Computed values

With r2SCAN+rVV10, we obtain for AuAlSe2 (I-42m, no. 121) an energy separation between the two highest valence bands of 0.29 eV.